1. pristine TiN(100), reaction Mo(CO)6 → Mo(CO)5* + CO* at a full inhibitor layer of (dimethylamino)dimethyl(octyl)silane (bound by SiMe2(nOct)(NMe2) → SiC12H28N* + ½ H2; 1.1 per nm²), in-plane cell area 1.78 nm²: rev-vdW-DF2//r²SCAN+rVV10 (remark: not checked against measurements; its electronic state is in doubt) reaction energy with the products still adsorbed, referenced to the separated reactants -0.63 eV
2. amorphous HfO2 with 6.7 OH/nm² after Ru(chd)(CO)3 → Ru(chd)(CO)2* + CO, reaction Ru(chd)(CO)2* + H2 → RuH(CO)2(chd·H)* (and then RuC8H10O2 leaves to the gas), in-plane cell area 1.19 nm²: r²SCAN+rVV10 (remark: not checked against measurements; one patch of a glass that a learned potential made) reaction energy with the products still adsorbed, referenced to the separated reactants -0.30 eV, overall reaction energy, separated reactants to separated products 0.78 eV, gaseous product desorption energy 1.07 eV
3. clean Mo(110) surface, reaction C4H9S* + H2 → BuSH + H* at a full inhibitor layer of butanethiol (bound by BuSH → C4H9S* + ½ H2; 5.9 per nm²), in-plane cell area 1.54 nm²: optB88-vdW//r²SCAN+rVV10 (remark: r2SCAN+rVV10 missed its lab check on layers' densities and losses) overall reaction energy, separated reactants to separated products 2.00 eV
4. amorphous Al2O3 film surface with an areal OH density of 7.2/nm², reaction SiHCl3 → SiHCl2* + Cl* (with one of the surface's OH pulled off it and onto the Si, so that the unit has no bond to the surface), in-plane cell area 1.11 nm²: HSE06-D3(BJ)//r²SCAN+rVV10 (remark: not checked against measurements; a product has no bond to the surface, and might desorb; one patch of a glass that a learned potential made; other bonds change too; the slab has a lower form) reaction energy with the products still adsorbed, referenced to the separated reactants -1.31 eV
5. hydroxylated monoclinic ZrO2(-111) with 4.5 bridging OH nm⁻², reaction Ru(cymene)(chd) → Ru(cymene)* + chd (Ru(cymene)(chd) = (1,3-cyclohexadiene)(p-cymene)ruthenium), in-plane cell area 1.33 nm²: HSE06-D3(BJ)//r²SCAN+rVV10 (remark: not checked against measurements; other bonds change too) reaction energy with the products still adsorbed, referenced to the separated reactants -0.06 eV, overall reaction energy, separated reactants to separated products 0.70 eV, gaseous product desorption energy 0.77 eV
6. amorphous SiO2 film surface with an areal OH density of 4.1/nm², reaction O-H* + Ru(EtCp)2 → O-Ru(EtCp)* + EtCpH (Ru(EtCp)2 = bis(ethylcyclopentadienyl)ruthenium) at a full inhibitor layer of (dimethylamino)dimethyl(3,3,3-trifluoropropyl)silane (bound by SiMe2(C2H4CF3)(NMe2) + H* → SiC5H10F3* + C2H7N; 2.1 per nm²), in-plane cell area 1.45 nm²: HSE06-D3(BJ)//r²SCAN+rVV10 (remark: not checked against measurements; one patch of a glass that a learned potential made; the slab has a lower form) reaction energy with the products still adsorbed, referenced to the separated reactants 1.67 eV
7. (0001) face of ruthenium with atomic oxygen adsorbed in one of every four hcp hollows (2×2 periodicity), reaction HfCp(NMe2)3 → Hf(NMe2)3* + C5H5* (HfCp(NMe2)3 = (cyclopentadienyl)tris(dimethylamido)hafnium), in-plane cell area 1.01 nm²: optB88-vdW//r²SCAN+rVV10 (remark: not checked against measurements) ΔE, separated reactants → adsorbed products, annealed surface -2.62 eV
8. wz-CoO(0001) with 5.7 bridging OH nm⁻², as a model of the native oxide on cobalt, reaction C4H9S* → C4H8 + SH* at a full inhibitor layer of butanethiol (bound by BuSH + OH* → C4H9S* + H2O; 5.7 per nm²), in-plane cell area 1.40 nm²: optB88-vdW//r²SCAN+rVV10 (remark: r2SCAN+rVV10 missed its lab check on layers' densities and losses; a structure isn't fully relaxed; this method nearly closes the oxide's gap) reaction energy excluding product desorption 0.93 eV, ΔE_rxn to the separated products 1.32 eV, gaseous product desorption energy 0.39 eV
9. clean W(110) surface, reaction AlCl3 → AlCl3* (between the inhibitors) at a full inhibitor layer of butanethiol (bound by BuSH → C4H9S* + ½ H2; 6.1 per nm²), less one molecule per cell,, in-plane cell area 1.48 nm²: rev-vdW-DF2//r²SCAN+rVV10 (remark: not checked against measurements; the inhibitors move aside, over an unknown barrier; the reference layer relaxed to a lower form) reaction energy with the products still adsorbed, referenced to the separated reactants -1.81 eV
10. amorphous Si3N4 with 4.3×10¹⁴ cm⁻² NH2 and 4.3×10¹⁴ cm⁻² NH, reaction [C2H5S2]* + Ru(tmm)(CO)3 → [C2H5S2]Ru(tmm)(CO)2* + CO (Ru(tmm)(CO)3 = tricarbonyl(trimethylenemethane)ruthenium) at a full inhibitor layer of 1,2-ethanedithiol (bound by ethanedithiol + NH2* → C2H5S2* + NH3; 3.4 per nm²), less one molecule per cell,, in-plane cell area 1.16 nm²: r²SCAN+rVV10 (remark: not checked against measurements; its edge-sharing tetrahedra may be unusually reactive; one patch of a glass that a learned potential made; the reference layer relaxed to a lower form; the slab has a lower form) reaction energy with the products still adsorbed, referenced to the separated reactants 0.34 eV, overall reaction energy, separated reactants to separated products 0.48 eV
11. amorphous MoO3 with 4.1 × 10¹⁴ OH/cm² (model of Mo native oxide), reaction [C2H3O2]* + MoCl5 → Cl* + [C2H3O2]MoCl4* at a full inhibitor layer of acetic acid (bound by AcOH + OH* → C2H3O2* + H2O; 4.1 per nm²), less one molecule per cell,, in-plane cell area 1.46 nm²: optB88-vdW//r²SCAN+rVV10 (remark: not checked against measurements; a structure isn't fully relaxed; one patch of a glass that a learned potential made; the reference layer relaxed to a lower form) reaction energy with the products still adsorbed, referenced to the separated reactants -0.87 eV
12. clean Cu(111) surface, reaction C2H5S2* → C2H5S* + S* at a full inhibitor layer of 1,2-ethanedithiol (bound by ethanedithiol → C2H5S2* + ½ H2; 6.1 per nm²), in-plane cell area 1.48 nm²: RPBE//r²SCAN+rVV10 (remark: r2SCAN+rVV10 missed its lab check on layers' densities and losses; the products may lie far above their lowest places) reaction energy excluding product desorption 0.63 eV
13. amorphous-like RuO2 layer on Ru(0001) with 3.8 surface OH per nm² (modelling Ru's native oxide), reaction C2H3O2* + H2O → AcOH + OH* at a full inhibitor layer of acetic acid (bound by AcOH + OH* → C2H3O2* + H2O; 3.8 per nm²), in-plane cell area 1.57 nm²: rev-vdW-DF2//r²SCAN+rVV10 (remark: r2SCAN+rVV10 missed its lab check on layers' densities and losses; a structure isn't fully relaxed; its electronic state is in doubt; one patch of a glass that a learned potential made; other bonds change too) reaction energy with the products still adsorbed, referenced to the separated reactants -0.02 eV, gaseous product desorption energy 0.85 eV
14. bare cubic TaN(100), distorted, reaction pyridine → C5H4N* + H* (by C-H scission, with the H going to the surface's N), 1.54 nm² cell: optB88-vdW//r²SCAN+rVV10 (remark: not checked against measurements; a structure isn't fully relaxed; its electronic state is in doubt; the ideal slab's distortion is peculiar to this cell) ΔE, separated reactants → adsorbed products, annealed surface -1.31 eV
15. hydroxylated hexagonal La2O3(0001) (10.0 OH/nm²), reaction O-H* + MoO2Cl2 → O-MoOCl2(OH)*, in-plane cell area 1.20 nm²: optB88-vdW//r²SCAN+rVV10 (remark: not checked against measurements; other bonds change too; the slab has a lower form; the surface has many forms, and lower ones may exist) reaction energy with the products still adsorbed, referenced to the separated reactants -2.18 eV
16. Si(110), with one H on each top Si atom, reaction GeCl4 → GeCl3* + Cl* (opening one of the surface's Si-Si bonds), 1.25 nm² cell: optB88-vdW//r²SCAN+rVV10 (remark: not checked against measurements) reaction energy with the products still adsorbed, referenced to the separated reactants 0.37 eV
17. hydroxylated wz-ZnO(0001) slab with a bridging OH surface density of 5.6 nm⁻², reaction O-H* + Ru(EtCp)2 → O-Ru(EtCp)* + EtCpH (Ru(EtCp)2 = bis(ethylcyclopentadienyl)ruthenium) at a full inhibitor layer of (dimethylamino)trimethylsilane (bound by SiMe3(NMe2) + H* → SiC3H9* + C2H7N; 2.8 per nm²), less one molecule per cell,, in-plane cell area 1.44 nm²: r²SCAN+rVV10 (remark: not checked against measurements; the polar slab has an unscreened field) reaction energy with the products still adsorbed, referenced to the separated reactants 0.98 eV
18. clean Ir(111) surface, reaction HfCp(NMe2)3 → C11H22HfN3* + H* (by C-H scission; HfCp(NMe2)3 = (cyclopentadienyl)tris(dimethylamido)hafnium), in-plane cell area 1.02 nm²: rev-vdW-DF2//r²SCAN+rVV10 (remark: not checked against measurements) reaction energy with the products still adsorbed, referenced to the separated reactants -2.96 eV
19. (2×1)-reconstructed Si0.5Ge0.5(100) with each dimer atom capped by one H, reaction Si-H* + MoOCl4 → Si-Cl* + MoHOCl3, in-plane cell area 1.22 nm²: optB88-vdW//r²SCAN+rVV10 (remark: not checked against measurements; one random arrangement of the alloy) reaction energy with the products still adsorbed, referenced to the separated reactants -0.56 eV, overall reaction energy, separated reactants to separated products -0.21 eV, gaseous product desorption energy 0.35 eV
20. clean Pt(111) surface, reaction C5H7O2* + H2O → Hacac + OH* at a full inhibitor layer of acetylacetone (enol) (bound by Hacac → C5H7O2* + ½ H2; 2.4 per nm²), in-plane cell area 1.67 nm²: r²SCAN+rVV10 (remark: this method missed its lab check on layers' densities and losses; other bonds change too) reaction energy with the products still adsorbed, referenced to the separated reactants 0.23 eV, overall reaction energy, separated reactants to separated products 1.28 eV, gaseous product desorption energy 1.05 eV
21. clean Co(0001) surface, reaction [C2H3O2]* + CoCp2 → C5H5* + [C2H3O2]Co(C5H5)* (CoCp2 = bis(cyclopentadienyl)cobalt) at a full inhibitor layer of acetic acid (bound by AcOH → C2H3O2* + ½ H2; 6.8 per nm²), less one molecule per cell,, in-plane cell area 1.47 nm²: r²SCAN+rVV10 (remark: not checked against measurements) reaction energy with the products still adsorbed, referenced to the separated reactants 0.22 eV
22. bare NiSi(010), in the setting Pnma, whose b is the shortest axis, reaction Hf(NMe2)4 → Hf(NMe2)3* + NMe2* (Hf(NMe2)4 = tetrakis(dimethylamido)hafnium) at a full inhibitor layer of aniline (bound by aniline → C6H6N* + H*; 2.7 per nm²), 1.13 nm² cell: rev-vdW-DF2//r²SCAN+rVV10 (remark: not checked against measurements; the slab has a lower form) reaction energy with the products still adsorbed, referenced to the separated reactants 1.50 eV
23. Cu2O(100) with 5.6 bridging OH per nm² (a model of copper's native oxide), reaction Ru(cymene)(chd) → C16H21Ru* + H* (by C-H scission, and then H2O leaves to the gas, taking the surface's OH with it; Ru(cymene)(chd) = (1,3-cyclohexadiene)(p-cymene)ruthenium), 1.43 nm² cell: optB88-vdW//r²SCAN+rVV10 (remark: not checked against measurements; the gaseous product is hardly bound there) reaction energy with the products still adsorbed, referenced to the separated reactants 0.10 eV